DFT results

crystal & system & theory & remark & result \\
\hline
(110)-oriented tantalum with a clean surface & etch step CH3F(g) → CH3 (on 3 Ta) + F (on 3 Ta) (CH3F breaking its C-F bond), A = 1.23 nm² per surface cell & r²SCAN+rVV10 & - & Bader charge of the reacting C atom at the transition state 0.16 e; Bader charge of the reacting F atom at the transition state -0.73 e \\
otherwise hydrogen-covered diamond (111) surface & reaction SiH3* → SiH2* + H* (decomposition of an adsorbed fragment; the group's H moves to a surface C atom that is two bonds from its site) at two neighbouring top atoms (C-SiH3 and bare C), lateral cell size 0.88 nm² & r²SCAN+rVV10 & charges from the smooth valence density & Bader charge of the reacting C atom at the transition state -0.09 e; Bader charge of the reacting Si atom at the transition state 2.27 e; Bader charge of the reacting H atom at the transition state -0.34 e \\
(101) surface of α-cristobalite SiO$_2$ with a single-silanol density of 4.9 nm⁻² & etch step (*CH2)SiF(CH3)2 + HCl(g) → *CH3 + SiClF(CH3)2(g) (HCl breaking the last Si-C back bond), 1.63 nm² slab model & r²SCAN+rVV10 & charges from the smooth valence density & Bader charge of the reacting C atom at the transition state -1.25 e; Bader charge of the reacting Si atom at the transition state 2.83 e; Bader charge of the reacting Cl atom at the transition state -0.66 e; Bader charge of the reacting H atom at the transition state 0.24 e \\